DFT results

| Crystal | System | Method | Remark | Result |
|---|---|---|---|---|
| Ru(0001) slab with an ordered (2×2) overlayer of O adatoms in threefold hcp positions (¼ monolayer) | Cl atom (in Cl4Mo; bonded to Mo) of reacted MoCl5 (split into Cl4Mo (on Ru) and Cl (on Ru)), adsorption density 0.99 nm⁻² | RPBE ΔSCF on r²SCAN+rVV10 geometries | not checked against measurements; other products may be lower | Cl 2p3/2 binding energy shift relative to Cl bonded to H in gas-phase HCl (work function of the adsorbate-free surface added) -4.92 eV |
| pristine β-Si3N4(10-10) | Cl atom (in Cl2Hf; bonded to Hf, and to Si of the surface) of reacted HfCl4 (split into Cl2Hf (on N and Si) and 2 × Cl (on Si)), adsorption density 0.76 nm⁻² | HSE06 ΔSCF on r²SCAN+rVV10 geometries | not checked against measurements; other products may be lower | Cl 2p3/2 core-level shift with respect to Hf-bound Cl in gaseous HfCl4 0.35 eV |
| α-cristobalite SiO2(101) with 4.9 Q³ silanols/nm² | Cl atom (in Cl4Ta; bonded to Ta; accepting an H bond from O; one of 3 alike) of the adsorbed product of the step O-H* + TaCl5 → O-TaCl4* + HCl, adsorption density 0.61 nm⁻² | PBEsol ΔSCF on r²SCAN+rVV10 geometries | not checked against measurements; the product may have lower forms | Cl 2p3/2 binding energy shift relative to the average over inequivalent Cl atoms bonded to Ta in gas-phase TaCl5 -1.21 eV |
| OH-terminated amorphous HfO2 (6.7 OH nm⁻²) | Cl atom (in Cl3Hf; bonded to Hf; one of 2 alike) of the adsorbed product of the step O-H* + HfCl4 → O-HfCl3* + HCl, adsorption density 0.84 nm⁻² | HSE06 ΔSCF on r²SCAN+rVV10 geometries | not checked against measurements; one small patch, and a learned potential made the glass; the product may have lower forms | Cl 2p3/2 core-level shift with respect to Hf-bound Cl in gaseous HfCl4 -2.98 eV |
| O-covered Ir(111) (0.25 ML, fcc sites, 2×2) | Cl atom (bonded to Ti; one of 2 alike) of intact adsorbed TiCl4, adsorption density 0.98 nm⁻² | r²SCAN ΔSCF on r²SCAN+rVV10 geometries | not checked against measurements | Cl 2p3/2 binding energy shift relative to Cl bonded to Ti in gas-phase TiCl4 (work function of the adsorbate-free surface added) -2.73 eV; initial-state contribution to the Cl 2p3/2 core-level shift relative to Cl bonded to Ti in gas-phase TiCl4, with the work function of the adsorbate-free surface added -0.48 eV; screening term in ΔEB(Cl 2p3/2) relative to Ti-bound Cl in TiCl4(g), with the adsorbate-free work function φ added to the Fermi-referenced EB -2.25 eV |
| Al2O3(0001) (α phase, clean surface) | Cl atom (in CH3Cl2Si; bonded to Si, and to Al of the surface) of reacted SiMeCl3 (split into CH3Cl2Si (on Al and O) and Cl (on Al)), adsorption density 0.73 nm⁻² | HSE06 ΔSCF on r²SCAN+rVV10 geometries | not checked against measurements; other products may be lower | core-level Cl 2p3/2 binding-energy shift (relative to Cl bonded to Si in gaseous SiMeCl3) -0.68 eV |
| clean NiSi(010) (Pnma setting, b the shortest axis) | Cl atom (bonded to Si of the surface) of reacted BCl3 (split into BCl2 (on Ni and Si) and Cl (on Si)), adsorption density 0.89 nm⁻² | PBEsol ΔSCF on r²SCAN+rVV10 geometries | not checked against measurements; the thin slab distorts; the surface is metastable, as it has a lower form; other products may be lower | Cl 2p3/2 binding energy shift relative to Cl bonded to B in gas-phase BCl3 (work function of the adsorbate-free surface added) -3.64 eV |
| OH-terminated amorphous InGaZnO4 (6.9 OH nm⁻²) | Cl atom (bonded to Ga of the surface) of reacted SiHCl3 (split into Cl2HSi (on O) and Cl (on Ga)), adsorption density 0.86 nm⁻² | HSE06 ΔSCF on r²SCAN+rVV10 geometries | not checked against measurements; one small patch, and a learned potential made the glass; the surface is metastable, as it has a lower form; other products may be lower | Cl 2p3/2 core-level shift with respect to Si-bound Cl in gaseous SiHCl3 -3.04 eV |
| bare Si(100) p(2×2) surface with tilted dimers | Cl atom (bonded to Si of the surface; one of 2 alike) of intact adsorbed InCl3, adsorption density 0.85 nm⁻² | HSE06 ΔSCF on r²SCAN+rVV10 geometries | not checked against measurements; partly dissociated, with a bond stretched by over 18%; at best metastable, as a reacted form is lower | Cl 2p3/2 core-level shift with respect to In-bound Cl in gaseous InCl3 -1.82 eV |